| compound | space group | method | calculated energy gap [eV] |
|---|---|---|---|
| tin gallium bromide SnGaBr5 | Immm | revM06 | 2.52 |